Computed values

r2SCAN gives RuTeSe [No. 31] an atomic volume of 20.7 A^3/atom.